DFT results

We ran r2SCAN + T-matrix on Si-site Cr in 3C-silicon carbide [#216] (uncharged, 2 unpaired e⁻) (remark: not checked against measurements; leaves out scattering by the defect's spin or reorientation) and found that its phonon-scattering resonance frequency f_res is 6.6 THz.